According to r2SCAN meta-GGA, a bromine-on-sulfur substitution (Br_S) (site 1 of 2) in a sheet of ZrTiSnS6 (1 out of 24) has a WF of 5.8 eV. According to DFT-LDA, a copper-on-vanadium substitution (Cu_V) in scheelite-type scandium orthovanadate (1 out of 10) has a total spin magnetic moment of the cell of 2.003 Bohr magnetons and a maximum atom-resolved spin moment of 0.385 Bohr magnetons. At the PBEsol+DMFT level, a chlorine-on-iodine substitution (Cl_I) in SrFeO6I (P312) (1 out of 6) (remark: not the ground state) shows a largest screened d-shell local moment in the paramagnetic phase of 4.705 Bohr magnetons and a largest instantaneous d-shell magnetic moment of 4.732 Bohr magnetons. According to WC, CsRbMnI6 (F-43m) has a GH of 5.15 GPa, a VRH Young's modulus of 14.16 GPa, a maximum zone-centre phonon frequency ω_max of the modelled cell of 211.9 cm-1, a maximum atom-resolved spin moment of 3.230 Bohr magnetons and an isotropic Poisson ratio (VRH) of 0.375. At the HSEsol level, a Hf3RhPd2Al3(10-10) slab (P-62m) (12.4 Å slab) shows a mean density of states in a window of roughly ±0.2 eV centred on EF of 0.470 states/eV per atom. According to DFT-LDA, the (110) surface of Cs3BAs2 (C2/c) (20.2 Å film) (remark: doubtful: it includes the strain energy of another functional's geometry) has a specific surface energy of 0.2 J m⁻². At the GGA-PBEsol level, Rb2PdH4 (I4/mmm) shows a relative permittivity εr (electronic contribution, averaged over directions) of 2.875, a direction-averaged n(0) of 1.696 and an optical birefringence (extraordinary minus ordinary) of -0.046. At the HSE06 hybrid DFT level, MgGaAlO4 (Cm) shows a theoretical maximum gap around the Fermi energy of 5.415 eV and a theoretical E_LUMO − E_HOMO of 5.415 eV.